crystal, system, functional, remark, result
amorphous In-Ga oxide (In:Ga = 1:2), "O vacancy holding one H (charge 0; as H on metal; the missing O was bonded to 4 Ga; nearest metals Ga at 1.7 Å, Ga at 2.0 Å, Ga at 2.1 Å, Ga at 2.1 Å and Ga at 3.3 Å)", HSE06 on r2SCAN geometries, not checked against measurements; a learned potential made the glass; this form is never the stable one in HSE06, "standard deviation of the whole ESR pattern from In, Ga and H hyperfine splittings 73.4 mT; standard deviation of the whole ESR pattern from In, Ga and H hyperfine splittings (without the nucleus that adds most) 36.6 mT; participation ratio of the spin (as a share of a cell of about 180 atoms) 0.038"
amorphous InGaZnO4 (a-InGaZnO4), "O vacancy holding one H (charge 0; as H on metal; the missing O was bonded to 1 Ga and 2 Zn; nearest metals Zn at 1.8 Å, Ga at 1.9 Å, Zn at 2.0 Å, Zn at 2.7 Å and Zn at 3.3 Å)", r2SCAN meta-GGA, not checked against measurements; a learned potential made the glass; it may ionize in a larger cell; this form is never the stable one in HSE06, "standard deviation of the whole ESR pattern from In, Ga and H hyperfine splittings 98.7 mT; standard deviation of the whole ESR pattern from In, Ga and H hyperfine splittings (without the nucleus that adds most) 9.1 mT; participation ratio of the spin (as a share of a cell of about 170 atoms) 0.036"
amorphous Ga-Zn oxide (Ga:Zn = 2:1), O vacancy (charge +1), r2SCAN meta-GGA, not checked against measurements; a learned potential made the glass; such forms are almost never the stable ones; some sites may ionize in a larger cell, "standard deviation of the whole ESR pattern from In, Ga and H hyperfine splittings (mean over 33 sites) 80.8 mT; standard deviation of the whole ESR pattern from In, Ga and H hyperfine splittings (lowest of 33 sites) 4.7 mT; standard deviation of the whole ESR pattern from In, Ga and H hyperfine splittings (highest of 33 sites) 134.1 mT; scatter (1σ) of the standard deviation of the whole ESR pattern from In, Ga and H hyperfine splittings (over 33 sites) 30.3 mT"